{"formula": "isolated V adatom on W(100)", "xc": "r2SCAN+rVV10", "remark": "the program warned about an electronic state; the slab's magnetism may be an artefact", "distance to the closest W atom at the energetically most favorable site [Å]": 2.50, "height above the topmost atom of the clean surface at the most stable adsorption site [Å]": 1.36, "Bader charge at the most stable site [e]": 0.30, "adatom spin moment magnitude (Hirshfeld) at the preferred adsorption site [μ_B]": 0.26}
{"formula": "single Pt adatom on the bare W termination of WC(0001)", "xc": "r2SCAN+rVV10", "shortest distance to an W atom at the transition state of the lowest-barrier hop [Å]": 2.50, "vertical distance above the clean surface's outermost atom at the saddle of the minimum-barrier hop [Å]": 1.99, "Bader charge in the transition state (TS) of the easiest hop [e]": -0.82, "magnitude of the adatom's Hirshfeld spin moment at the transition state of the lowest-barrier hop [μ_B]": 0.00}